Within r2SCAN+rVV10, ZnMnS2 in P-4m2 is found to have a magnetic moment per atom of 0.00 Bohr magnetons per atom.
A (210)-oriented surface of MgInS₂ in Fd3̄m was studied in r²SCAN, where its specific surface energy equals 0.11 J m⁻².
Within r²SCAN, Si₃PON₅ in Pc is found to have a magnetic moment per atom of 0.00 Bohr magnetons per atom.
Gd₂CuTiO₆ in P2₁/m was studied in r2SCAN+U, where its atomic volume equals 11.6 Å³/atom.
Within r²SCAN, BaAlGe in P6̄m2 is found to have a formation energy per atom of -0.57 eV/atom.
La4SbO3SeF in P2 was studied in r²SCAN, where its atomic volume equals 21.5 Å³/atom.
Within PBEsol, the (103) surface of Tc4GeSi in P4/mmm is found to have a specific surface energy of 2.21 J m⁻².
Be4TeSe3 in P-43m (temperature: 300) was studied in Boltzmann equation in r2SCAN, where its directionally averaged lattice contribution to the thermal conductivity at 300 K (DFT, r2SCAN) equals 46.9 W/(m K), its r2SCAN BTE phonon thermal conductivity κ_ph in the direction of poorest heat conduction at 300 K equals 46.94 W/(m K), its r2SCAN Boltzmann-transport lattice thermal conductivity anisotropy (highest/lowest direction) at 300 K equals 1.00, its mean relative spectral width of the phonon modes at 300 K from Boltzmann transport theory at the r²SCAN level equals 0.28 % and its wave-like tunneling fraction of the lattice thermal conductivity at 300 K from the Boltzmann transport equation with r2SCAN equals 0.45 %.
Within r²SCAN, CaOs2O6 in P-31m is found to have a mass density of 7.39 g/cc, a formation energy ΔE_cp relative to the most competing phases of 3 meV per atom and a cohesive energy (E_coh) of 5.56 eV/atom.
Within HSE06, InAlSb2 in I-42d is found to have a calculated band gap of 1.34 eV.
PdO₂ in Pbcn was studied in r2SCAN+rVV10, where its K_0 equals 225 GPa.
MgSi₈N₁₀ in C2/m was studied in r²SCAN, where its atomic volume equals 13.7 Å³/atom.
Ag₂BeGeS₄ in I4̄ was studied in HSE06, where its formation energy per atom equals -0.54 eV/atom.
BaSrTi2O6 in P4/mmm was studied in r2SCAN with the gap of HSE06, with independent particles, where its thin-film extinction coefficient (k) at λ = 248 nm equals 0.86 and its refractive index n of the film at 248 nm equals 2.89.
Within r²SCAN, Ho3Tm in P-6m2 is found to have a mass density of 8.87 g/cc and a N(E_F) of 0.913 per eV per atom.
La₅Ge₃N in P6₃/mcm (temperature: 300, bands: hse06) was studied in Boltzmann transport with scattering in proportion to the density of states (r2SCAN's bands fitted to HSE06's, with spin-orbit coupling), where its Seebeck coefficient α (no doping, 300 K, 1/τ ∝ DOS) equals 27 μV K⁻¹.
Experimentally, MoO3 (Pnma) has a density of 4.7 g/cm³ (298 K). Within r2SCAN+U, ε-MoO₃ is found to have a mass density of 4.61 g/cc and a formation energy ΔE_cp relative to the most competing phases of 29 meV per atom.
Within r²SCAN, Ba₂Ca₂Zn₃As₃F₅ in R3̄m is found to have a mass density of 4.89 g/cc, a formation energy ΔE_cp relative to the most competing phases of 73 meV per atom and a cohesive energy (E_coh) of 4.18 eV/atom.
In₂PbSn₂ in Cmcm was studied in r²SCAN, where its magnetic moment per atom equals 0.00 Bohr magnetons per atom.
A (101̄)-oriented surface of Cu₅S₂Cl₃ in Cm was studied in r²SCAN, where its specific surface energy equals 0.22 J m⁻².
Measurements on CsLaZnTe3 (Cmcm) find a density of 5.248 g/cm³ (orthorhombic, 153 K, calculated from X-ray cell). CsLaZnTe3 in Cmcm was studied in r²SCAN, where its mass density equals 5.01 g/cc, its formation energy ΔE_cp relative to the most competing phases equals -5 meV per atom and its cohesive energy (E_coh) equals 3.52 eV/atom.
Cu5Zn4Al in P4/m was studied in r²SCAN, where its magnetic moment per atom equals 0.00 Bohr magnetons per atom.
CuRhTe₂ in P3̄m1 was studied in r²SCAN, where its magnetic moment per atom equals 0.00 Bohr magnetons per atom.
ZrTaSiBO₈ in I4̄m2 (temperature: 300) was studied in Boltzmann equation in PET-MAD, on a structure that the potential relaxed and DFT didn't, where its mean phonon thermal conductivity κ_ph at 300 K from the Peierls-Boltzmann equation with a learned interatomic potential equals 13.93 W/(m K), its maximum directional lattice thermal conductivity κ_lat at T = 300 K (BTE with MLIP force constants) equals 16.08 W/(m K), its κ_L along the lowest-κ direction at 300 K (MLIP, BTE) equals 12.85 W/(m K), its κ_L,max/κ_L,min at 300 K (MLIP, BTE) equals 1.25, its average isotopically pure lattice thermal conductivity at 300 K (BTE, machine-learning potential) equals 14.01 W/(m K) and its average fractional linewidth Γ/ω at T = 300 K from the phonon BTE with an ML potential equals 1.20 %.